Compound, Symmetry, System, Theory, Remark, Result, observed
FeB2, "Pnma, orthorhombic", -, r²SCAN, -, "aa component of the lattice thermal conductivity tensor at 300 K (BTE with r2SCAN force constants) 50.58 W/m·K; lattice thermal cond. κ_latt ∥ b (T = 300 K, r2SCAN, Boltzmann eq.) 57.00 W/m·K; κL,c(300 K) from DFT (r2SCAN) + phonon BTE 51.62 W/m·K; MFP below which phonons contribute 50% of κ_lat at 300 K (r²SCAN, BTE) 79.5 nm; isotope-pure κph at T = 300 K, averaged over directions (BTE, r2SCAN) 55.85 W/m·K; Γ_4ph/Γ_total of heat-carrying phonons at 300 K (r2SCAN, BTE) 2.0 %", -
brownmillerite-type Ca2Cr2O5, -, -, r²SCAN+U, -, maximum magnetic moment on an individual atom 2.35 Bohr magnetons; μ_0M_s 0.00 T; E(lowest non-FM order) − E(FM) -40 meV per magnetic atom, -
BaTh2S5, "P21/c, monoclinic", (110) face, r²SCAN+rVV10, -, surface formation energy 0.8 J m-2, -
Tl2Ni3F8, "R-3m, rhombohedral", -, r²SCAN+U, the magnetic order is undecided, net spin moment 0.5 μB per atom, -
Cu2CdSiTeSe3, "Cm, monoclinic", -, HSE06, -, calculated Eg (direct) 1.40 eV; calculated Eg (with SOC) 1.29 eV; crystallographic density Dx 5.46 g/cc; energy above the lowest-energy combination of other phases 13 meV/atom, -
Li2PdO3, C2/m, (10-1) surface, r²SCAN, -, surface formation energy 1.3 J m-2, -
Rb2SnAs2O6, "R-3m, rhombohedral", -, r²SCAN+rVV10, -, calculated Eg (direct) 3.67 eV, -
SrRh2Ga5, "Immm, orthorhombic", -, "phonons alone in r²SCAN, at 300 K", -, "conduction-electron mean free path at 300 K calculated with r2SCAN plus any correction for spin-orbit interaction 3.3 nm; resistivity due to phonon scattering at 300 K, calculated with the r2SCAN functional and any correction for spin-orbit interaction 43.31 μΩ cm", -
PrCu4Al, "Cmmm, orthorhombic", (100) face, r²SCAN, -, surface formation energy 1.5 J m-2, -
Li3Ba4H10, I4/mmm, -, r²SCAN+rVV10, the magnetic order is undecided, net spin moment 0.1 μB per atom, -
RbAuS3, "C2/c, monoclinic", -, r²SCAN's bands fitted to HSE06's (with spin-orbit coupling), -, E_CBM − E_VBM of the bands used (HSE06+SOC) 2.77 eV, -
PbBiS2F, P4/nmm, -, HSE06 with spin-orbit coupling, -, "E_inv (HSE06, negative for inverted bands) 3.49 eV; energy gap Eg from HSE06 with spin-orbit interaction 0.82 eV; topological bandgap Eg,topo (HSE06) 0.00 eV", -
cubic CdSe, "F-43m, cubic", -, r²SCAN+rVV10, -, shear modulus of elasticity 14 GPa; elastic modulus 40 GPa, "CdSe (F-43m): Young's modulus = 53 GPa (film, on GaSb (211)B substrate, nanoindentation); CdSe (P63mc): shear modulus = 15 GPa (polycrystal, 298 K)"
Cu2Al2TeS3, "C2, monoclinic", -, HSE06, -, net spin moment 0.0 μB per atom, -
Sc4ZnS2, "Cmcm, orthorhombic", -, r²SCAN, -, bulk modulus K 88 GPa, -
Sn2Si2O7, "P-1, triclinic", -, r²SCAN+rVV10, -, cell volume per atom 12 A^3/atom, -